Simulation summary

Formula  Symmetry  System  Functional  Remark  A(⁷Li) principal value (smallest in magnitude) [MHz]  ⁷Li principal hyperfine coupling constant of intermediate magnitude [MHz]  Largest-magnitude principal component of the ⁷Li HFC tensor [MHz]
diamond (C)  -  Li on a lattice site, charge +1, spin 1, about C3v symmetry, nucleus: Li with 10 C at 1.73 to 2.43 Å, part of the defect, 1.73 Å from the atom with the most spin  HSE  may be spin-contaminated  63.3  83.0  83.0
wurtzite AlN  P6_3mc  complex formed by substitutional Ti on the Al site and substitutional Li on the Al site, charge -2, spin 1/2, about Cs symmetry, nucleus: Li with 4 N at 1.99 to 2.08 Å, part of the defect, 2.9 Å from the atom with the most spin  HSE  -  -1.25  -1.71  2.14